First-principles data

α-cristobalite SiO2(101) with 4.9 NH2 per nm², etch step (*O)3SiF + HF(g) + HF(g) → (*O)2SiF2 + *OH + HF(g) (HF breaking the Si-O back bond, with a second HF as the proton's relay), 1.63 nm² cell | rev-vdW-DF2//r²SCAN+rVV10 (remark: r2SCAN+rVV10 missed its lab check on barriers; the surface is metastable, as it has a lower form) | energy barrier from the adsorbed reactants to the transition state 1.33 eV | E_TS (relative to separated reactants) 0.03 eV | energy barrier for the back reaction from the adsorbed product complex 0.28 eV
hydroxylated α-Al2O3(0001) (15.3 bridging OH nm⁻²), reaction O-H* + As(NMe2)3 → O-As(NMe2)2* + HNMe2 (first ligand exchange), 1.37 nm² cell | HSE06-D3(BJ)//r²SCAN+rVV10 (remark: r2SCAN+rVV10 missed its lab check on barriers) | E_a (from the adsorbed state) 1.21 eV | energy of the transition state with respect to the infinitely separated reactants 0.40 eV | back-reaction barrier from the surface-bound products 0.01 eV
Si(100)-2×1 with both atoms of every dimer capped by a single H, reaction Si-H* + CoCp(CO)2 → Si-Co(CO)2* + CpH (ligand exchange on a hydrogen-ended surface), 1.18 nm² cell | rev-vdW-DF2//r²SCAN+rVV10 (remark: not checked against measurements; the saddle covers only part of the step) | activation barrier from the adsorbed state 1.25 eV | TS energy vs. separated reactants 0.86 eV | reverse barrier height with respect to the products in their adsorbed state 1.53 eV | E_a,overall incl. desorption (largest energy increase from any state to a later one) 1.25 eV
W(110), with half a layer of O in threefold hollows (2×1), reaction AlMe3 → AlMe2* + Me* (dissociative adsorption), 1.13 nm² cell | r²SCAN+rVV10 (remark: this method missed its lab check on barriers; no saddle was found; the barrier from the intact adsorbed state is unknown) | activation barrier relative to the start of the reaction pathway 0.00 eV
Ge(111) with a full layer of F, one on each top Ge atom, etch step (*Ge)2GeF2 + Cl2(g) → (*Ge)GeClF2 + *GeCl (Cl2 breaking the Ge-Ge back bond; once the site has reacted with 1 F2), 1.25 nm² cell | r²SCAN+rVV10 (remark: this method missed its lab check on barriers; a lower path may exist; an adsorbed atom starts beneath the surface) | intrinsic activation energy (relative to the adsorbed reactant) 0.66 eV | E_TS relative to the separated reactants 0.41 eV | largest cumulative energy rise between any state and a later one on the reaction pathway 0.66 eV
β-Si3N4(0001) with 6.0 OH and 6.0 NH per nm², etch step (*N)2(*NH)Si(OH) + HF(g) + H2O(g) → (*N)(*NH)SiF(OH) + *NH + H2O(g) (HF breaking the Si-N back bond (to *N), with H2O as the proton's relay), 1.50 nm² cell | HSE06-D3(BJ)//r²SCAN+rVV10 with a CCSD(T) cluster correction (remark: r2SCAN+rVV10 missed its lab check on barriers; a higher saddle may lie on the way; the saddle covers only a later part of the step; the surface is metastable, as it has a lower form) | energy barrier from the adsorbed reactants to the transition state 1.44 eV | E_TS (relative to separated reactants) 0.38 eV | effective activation energy E_a,eff (largest rise from any state to any subsequent state, desorption included) 1.44 eV
hydrogenated amorphous silicon carbonitride (SiCN:H) with 21% H (modelled as Si46N32C26H28), reaction Si-H + H2 → Si-H + H2 of one molecule with one Si-H bond, at the bond with the lowest transition state found | rev-vdW-DF2 on r²SCAN+rVV10 geometries (remark: barely checked against measurements; the glass is a bond-switching model; this glass's gap and easiest reactions may be those of defects; probably about 0.2 eV too low, to judge by coupled cluster on molecules) | E_act with respect to the molecule's most favorable state next to the bond 2.29 eV
bare Cu2O(111), reaction AlMe3 → AlMe2* + Me* (dissociative adsorption), 1.24 nm² cell | RPBE//r²SCAN+rVV10 (remark: r2SCAN+rVV10 missed its lab check on barriers; the reference surface relaxed to a lower form; the saddle covers only part of the step) | E_a (from the adsorbed state) 0.41 eV | energy of the transition state with respect to the infinitely separated reactants -0.62 eV | activation energy of the backward reaction 0.30 eV
otherwise clean (110)-oriented InSb surface, reaction CH3* + H* → CH4(g) (recombinative desorption) at two top atoms that face each other across a trough (In-CH3 and Sb-H), 1.80 nm² cell | rev-vdW-DF2//r²SCAN+rVV10 (remark: r2SCAN+rVV10 missed its lab check on barriers) | forward activation energy 0.79 eV | reverse barrier height with respect to the products in their adsorbed state 2.01 eV
otherwise clean, 2×1-reconstructed (001) face of silicon with rebonded steps of type SB, reaction Cl* + H* → HCl(g) (recombinative desorption) at the two atoms of the upper terrace's last dimer (Si-Cl and Ge-H), 4.73 nm² cell | RPBE//r²SCAN+rVV10 (remark: r2SCAN+rVV10 missed its lab check on barriers; a bare dimer is flat rather than buckled in some state; a structure isn't fully relaxed; no saddle was found; other bonds change too; the steps were kept buckled, though a level form with spins is lower in some methods) | forward activation energy 1.79 eV
bare Ni(111), etch step HF(g) → F (on 3 Ni) + H (on 3 Ni) (HF breaking its H-F bond), 0.83 nm² cell | rev-vdW-DF2//r²SCAN+rVV10 (remark: not checked against measurements) | intrinsic activation energy (relative to the adsorbed reactant) 0.51 eV | E_TS relative to the separated reactants 0.39 eV | reverse activation barrier, E_a,rev 1.03 eV | largest cumulative energy rise between any state and a later one on the reaction pathway 0.51 eV
bare Al(111) facet, reaction Ni(CO)4 → Ni(CO)3* + CO* (dissociative adsorption), 1.10 nm² cell | rev-vdW-DF2//r²SCAN+rVV10 (remark: r2SCAN+rVV10 missed its lab check on barriers; the saddle may be that of another motion) | activation barrier, largest rise from a minimum to a saddle 0.14 eV | TS energy vs. separated reactants -0.35 eV | barrier for the reverse reaction 0.48 eV | max(E_j − E_i) over all states i and later states j of the reaction path 0.14 eV
otherwise clean GaAs(110), reaction SiH3* → SiH2* + H* (decomposition of an adsorbed fragment; the group's H moves to a surface Ga atom that is two bonds from its site, and its Si atom bonds to a surface As atom that is three or more bonds from its site) at two bonded surface atoms (Ga-SiH3 and As-H), 1.35 nm² cell | rev-vdW-DF2//r²SCAN+rVV10 (remark: r2SCAN+rVV10 missed its lab check on barriers) | forward activation energy 0.97 eV | barrier for the reverse reaction 0.77 eV
clean InAs (110) facet, reaction SbH3(g) → SbH2* + H* (dissociative adsorption; SbH2 goes to the In atom and H to the As atom) at two bonded surface atoms (bare In and bare As), 1.57 nm² cell | ωB97M-V//r²SCAN+rVV10 (remark: r2SCAN+rVV10 missed its lab check on barriers) | activation barrier from the adsorbed state 1.37 eV | TS energy vs. separated reactants 0.72 eV | barrier for the reverse reaction 1.34 eV
otherwise H-covered AlN(0001), reaction AlCH3(g) + NH2* → NH(AlH(CH3))* (insertion in a surface bond) at a surface Al atom, H on three top atoms in four, a neighbouring Al bears H, 1.00 nm² cell | HSE06-D3(BJ)//r²SCAN+rVV10 (remark: not checked against measurements; a lower path may exist; the path was followed in a higher electronic state; the surface has already gained unpaired spins; the surface rearranged as it relaxed) | activation barrier from the adsorbed state 0.79 eV
amorphous form of HfF4, ligand transfer F* + CCl4 → Cl* + CFCl3, which hands Cl to a top Hf atom (originally bonded to 6 F), 1.39 nm² cell | rev-vdW-DF2//r²SCAN+rVV10 (remark: r2SCAN+rVV10 missed its lab check on barriers; one site of one small amorphous model; the saddle may be that of another motion) | intrinsic activation energy (relative to the adsorbed reactant) 0.54 eV | E_TS relative to the separated reactants 0.20 eV | energy barrier of the back reaction from the adsorbed products 0.20 eV | E_a,overall (largest rise from any state to a later one, incl. desorption) 0.54 eV
otherwise clean germanium(111)-2×2 with adatoms, reaction I* + H* → HI(g) (recombinative desorption) at an adatom and the nearest rest atom (Ge-I and Sn-H), 1.66 nm² cell | rev-vdW-DF2//r²SCAN+rVV10 (remark: r2SCAN+rVV10 missed its lab check on barriers; the saddle may be that of another motion) | forward activation energy 0.74 eV | reverse barrier height with respect to the products in their adsorbed state 0.05 eV | E_a,overall incl. desorption (largest energy increase from any state to a later one) 1.01 eV
bare anatase TiO2(101), reaction Sn(NMe2)4 → Sn(NMe2)3* + NMe2* (dissociative adsorption), 1.16 nm² cell | r²SCAN+rVV10 (remark: this method missed its lab check on barriers; crowded by its periodic images) | E_a (from the adsorbed state) 0.14 eV | energy of the transition state with respect to the infinitely separated reactants -2.44 eV | activation energy of the backward reaction 0.05 eV | overall barrier E_b (biggest climb from any state to a downstream state in the energy diagram) 0.14 eV
clean GaP(110), reaction GeH4(g) → GeH3* + H* (dissociative adsorption; GeH3 goes to the Ga atom and H to the P atom) at two bonded surface atoms (bare Ga and bare P), 1.25 nm² cell | RPBE//r²SCAN+rVV10 (remark: r2SCAN+rVV10 missed its lab check on barriers) | E_a (from the adsorbed state) 1.24 eV | energy of the transition state with respect to the infinitely separated reactants 1.34 eV | activation energy of the backward reaction 0.92 eV | overall barrier E_b (biggest climb from any state to a downstream state in the energy diagram) 1.34 eV
vitreous Ta3N5, reaction Ta-N + NH3 → Ta-NH2 + H-N of one molecule with one Ta-N bond, at one 2.06 Å bond picked as typical, with the attacked Ta bonded to 5 N, and the leaving N to 4 Ta at angles of 100°, 112° and 134° to the bond | rev-vdW-DF2 on r²SCAN+rVV10 geometries (remark: barely checked against measurements; a learned potential made the glass; other bonds change too; probably about 0.2 eV too low, to judge by coupled cluster on molecules; the search is unsure in glasses with a metal; includes the molecule's move from another atom, where it may react more easily; the attacked bond doesn't fully break) | E_act with respect to the molecule's most favorable state next to the bond 1.52 eV
otherwise clean InP(111)A-(2×2), reaction AsH3(g) + CH3* → AsH2* + CH4(g) (exchange with a surface group; the molecule's H atom bonds to the surface group's C atom, and the rest of the molecule stays on the surface) at a surface In atom, a neighbouring P bears H, 1.80 nm² cell | ωB97M-V//r²SCAN+rVV10 (remark: not checked against measurements) | activation barrier from the adsorbed state 1.06 eV | TS energy vs. separated reactants 0.58 eV | reverse barrier height with respect to the products in their adsorbed state 1.89 eV
hydroxylated monoclinic ZrO2(-111) with 2.3 terminal OH, 2.3 bridging OH and 2.3 H2O per nm², etch step *Zr + *OH + HI(g) → *Zr-I + H2O(g) (HI turning OH into H2O), 1.33 nm² cell | r²SCAN+rVV10 (remark: not checked against measurements; no saddle was found) | E_a from the start of the path 0.00 eV | effective activation energy E_a,eff (largest rise from any state to any subsequent state, desorption included) 1.19 eV
bare Cu(111), reaction SiH2* → SiH* + H* (further dissociation; following SiH4 → SiH3* + H* and then SiH3* → SiH2* + H*; the grafted Si is bonded to three Cu of the surface), 0.88 nm² cell | r²SCAN+rVV10 (remark: not checked against measurements) | forward activation energy 0.18 eV | barrier for the reverse reaction 0.21 eV
α-AlF3(01-12) at its fivefold site, ligand transfer F* + SiCl4 → Cl* + SiFCl3, which hands Cl to a top Al atom (originally bonded to 5 F; already with 1 Cl in place of as many F), 1.92 nm² cell | HSE06-D3(BJ)//r²SCAN+rVV10 (remark: r2SCAN+rVV10 missed its lab check on barriers; other bonds change too; the barrier may be largely the molecule's release from another site) | intrinsic activation energy (relative to the adsorbed reactant) 0.67 eV | E_TS relative to the separated reactants 0.02 eV | energy barrier of the back reaction from the adsorbed products 0.14 eV
hydroxylated (0001) surface of hexagonal La2O3 with 10.0 OH groups per nm², reaction O-H* + O-Zr(NMe2)3* → (O)2Zr(NMe2)2* + HNMe2 (later ligand exchange; following O-H* + Zr(NMe2)4 → O-Zr(NMe2)3* + HNMe2; the grafted Zr is bonded to one O and two OH of the surface), 1.20 nm² cell | rev-vdW-DF2//r²SCAN+rVV10 (remark: r2SCAN+rVV10 missed its lab check on barriers) | forward activation energy 0.21 eV | reverse barrier height with respect to the products in their adsorbed state 0.74 eV | E_a,overall incl. desorption (largest energy increase from any state to a later one) 0.59 eV
clean GaN(11-20), reaction AsH3(g) → AsH2* + H* (dissociative adsorption; AsH2 goes to the Ga atom and H to the N atom) at two bonded surface atoms (bare Ga and bare N), 1.14 nm² cell | HSE06-D3(BJ)//r²SCAN+rVV10 (remark: r2SCAN+rVV10 missed its lab check on barriers; a higher saddle may lie on the way) | E_a (from the adsorbed state) 1.16 eV | energy of the transition state with respect to the infinitely separated reactants 0.16 eV | activation energy of the backward reaction 2.12 eV
bare Ta(110) facet, reaction NMe2* → MeN=CH2* + H* (ligand's decomposition on a metal; following HNMe2 → NMe2* + H), 1.23 nm² cell | rev-vdW-DF2//r²SCAN+rVV10 (remark: its electronic state is in doubt; the saddle may be that of another motion; the starting surface has a lower form) | activation barrier, largest rise from a minimum to a saddle 0.08 eV
OH-terminated amorphous InGaZnO4 (6.9 OH/nm²), reaction O-Hf(NEtMe)3* + H2O → O-Hf(NEtMe)2(OH)* + HNEtMe (co-reactant's ligand exchange; following O-H* + Hf(NEtMe)4 → O-Hf(NEtMe)3* + HNEtMe; the grafted Hf is bonded to two O of the surface), 1.16 nm² cell | HSE06-D3(BJ)//r²SCAN+rVV10 (remark: r2SCAN+rVV10 missed its lab check on barriers; one patch of a glass that a learned potential made; the reference surface relaxed to a lower form) | activation barrier from the adsorbed state 0.60 eV | TS energy vs. separated reactants -0.30 eV | reverse barrier height with respect to the products in their adsorbed state 0.87 eV | E_a,overall incl. desorption (largest energy increase from any state to a later one) 0.92 eV
organosilicate glass (SiCOH) with CH2 as a quarter of its bridges (modelled as Si32C16O48H32), reaction Si-O + CH3OH → Si-OCH3 + H-O of one molecule with one Si-O bond, at the bond with the lowest transition state found | rev-vdW-DF2 on r²SCAN+rVV10 geometries (remark: barely checked against measurements; the glass is a bond-switching model; probably about 0.2 eV too low, to judge by coupled cluster on molecules) | E_act with respect to the molecule's most favorable state next to the bond 1.19 eV
bare wurtzite ZnO(10-10), etch step NF3(g) → F (on 1 Zn) + F (on 2 Zn) + NF (on 1 O), with the surface's Zn-O formed, and Zn-O parted (NF3 breaking its N-F bond), 1.34 nm² cell | r²SCAN+rVV10 (remark: not checked against measurements; a lower path may exist) | energy barrier from the adsorbed reactants to the transition state 0.34 eV | E_TS (relative to separated reactants) -0.08 eV | reverse activation barrier 2.89 eV | overall forward barrier (maximum energy rise between any two states in reaction order) 0.34 eV
β-ZrF4(100) with one added ZrF4 unit, ligand transfer F* + SnCl4 → Cl* + SnFCl3, which hands Cl to the added Zr atom (originally bonded to 6 F), 1.54 nm² cell | ωB97M-V//r²SCAN+rVV10 (remark: r2SCAN+rVV10 missed its lab check on barriers; a higher saddle may lie on the way; the saddle may be that of another motion) | intrinsic activation energy (relative to the adsorbed reactant) 0.31 eV | E_TS relative to the separated reactants -0.52 eV | energy barrier of the back reaction from the adsorbed products 0.04 eV | E_a,overall (largest rise from any state to a later one, incl. desorption) 1.48 eV
non-crystalline HfO2 with 6.7 F atoms per square nanometre, ligand transfer F* + GaCl3 → Cl* + GaFCl2, which hands Cl to a top Hf atom (originally bonded to 5 F and 1 O), 1.19 nm² cell | r²SCAN+rVV10 (remark: this method missed its lab check on barriers; a higher saddle may lie on the way; a lower path may exist; one patch of a glass that a learned potential made; the barrier may be largely the molecule's release from another site; the surface is metastable, as it has a lower form) | intrinsic activation energy (relative to the adsorbed reactant) 0.67 eV | E_TS relative to the separated reactants -0.97 eV | energy barrier of the back reaction from the adsorbed products 0.22 eV